Calculated properties

formula & space group & functional & calculated fundamental gap from G0W0 without electron–hole interaction [eV] \\
\hline
Rb2Sn3O7 & P-1 & G0W0 from r2SCAN, before the exciton & 4.70 \\
InGaO$_{3}$ II & - & G0W0 from r2SCAN, before the exciton & 3.72 \\